DFT results

At the r²SCAN level, Sr2MgAs2 (space group Cmc21) shows a formation enthalpy of -1.3 eV/atom.
At the GGA-PBEsol level, Cr10WRe (space group C2/m) (remark: doubtful: it relaxed to a cell whose proportions differ from the given one's by over 8%) shows a formation enthalpy of 0.0 eV/atom.
According to GGA-PBEsol, Pt3Rh (space group Pmmm) has a formation enthalpy of 0.0 eV/atom.
According to r²SCAN, Al2InNP2 (space group Imm2) has a formation enthalpy of -0.7 eV/atom.
At the SevenNet-0 (machine-learned potential) level, RuSr2BO6 (space group Fm-3m) (remark: not the ground state) shows a formation enthalpy of -1.7 eV/atom.
At the LDA level, YLu5O9 (space group P31m) (remark: doubtful: it includes the strain energy of another functional's geometry) shows a formation enthalpy of -3.8 eV/atom.
According to WC, Zn4CaSe4Te (space group Imm2) has a formation enthalpy of -0.7 eV/atom.
At the LDA level, ZnCs2F5 (space group P4/mmm) shows a formation enthalpy of -2.5 eV/atom.
According to HSE06+D3(BJ), Mo2TiS5Se (space group P3m1) has a formation enthalpy of -1.1 eV/atom.
According to GGA-PBEsol, Al2PBi (space group I-42d) has a formation enthalpy of -0.2 eV/atom.
According to r²SCAN, MoHf2Si6 (space group C222) has a formation enthalpy of -0.4 eV/atom.
At the TM level, Nb2TaZr (space group Fm-3m) shows a formation enthalpy of 0.1 eV/atom.
According to PET-OMat-S+D3(BJ) (machine-learned potential), Ag3Na3SbAs (space group R3m) has a formation enthalpy of -0.2 eV/atom.
According to SCAN, InTlCuAgS4 (space group I-4) (remark: doubtful: it includes the strain energy of another functional's geometry) has a formation enthalpy of -0.4 eV/atom.
According to MACE-MPA-0 (machine-learned potential), Y2Ga2BN5 (space group Imm2) has a formation enthalpy of -0.6 eV/atom.
According to MACE-MPA-0 (machine-learned potential), Pb2La2S3OCl2 (space group Pm) has a formation enthalpy of -1.8 eV/atom.
At the GGA-PBEsol level, Ca3Al2O6 (space group I4/mmm) shows a formation enthalpy of -3.1 eV/atom. Experimentally, Ca3Al2O6 (Pa-3) has a formation enthalpy of -3561 kJ/mol (298 K).
At the HSE level, CuCsC2 (space group P42/mmc) shows a formation enthalpy of 0.2 eV/atom.
At the GGA-PBEsol level, PdFe3P (space group Pm-3m) shows a formation enthalpy of 0.3 eV/atom.
At the OFR2 level, ScTa5 (space group P-62m) shows a formation enthalpy of 0.3 eV/atom.
According to r2SCAN+rVV10, InGeTe3 (space group R-3) (remark: doubtful: it includes the strain energy of another functional's geometry) has a formation enthalpy of -0.3 eV/atom.
At the PET-OMAD-S (machine-learned potential) level, TlNaS2 (space group P-6m2) shows a formation enthalpy of -0.5 eV/atom.
According to GGA-PBEsol, inverse perovskite PbBa3O has a formation enthalpy of -1.5 eV/atom.
At the r²SCAN level, Ba3W2O9 (space group R-3m) shows a formation enthalpy of -2.9 eV/atom.